Computed values

Q: What does HSE06 give for an In atom (bonded to 1 H at 2.05 Å and 5 O at 2.09 to 2.30 Å; bonded to the added H; 1.1 Å into the amorphous In3GaZn2O8 from the interface) at an O vacancy with added H (charge +1; 0.8 Å into the amorphous In3GaZn2O8 from the interface) in a stack of amorphous In$_{3}$GaZn$_{2}$O$_{8}$ capped with amorphous Al$_{2}$O$_{3}$ (remark: one small model of the interface)?
A: The In IAO charge (ground state) is 1.18 e.